compound & space group & functional & energy of formation [eV/atom] & experiment \\
\hline
SrIrO4 & #14 & r2SCAN meta-GGA & -1.65 & - \\
Cr4O7 & #2 & r2SCAN+U & -2.20 & - \\
CaMnN2 & #43 & r2SCAN meta-GGA & -0.79 & - \\
B2O3 & #60 & r2SCAN0 & -2.59 & B2O3 (phase not stated): formation enthalpy = -1272.8 kJ/mol (298 K, crystalline) \\